Computed values

Sc$_{2}$C (space group No. 164), Mg$_\text{Sc}$ center, site fraction 1/18 by DFT-HSE06 → average DOS within approximately ±0.4 eV of the Fermi level 0.489 states/eV per atom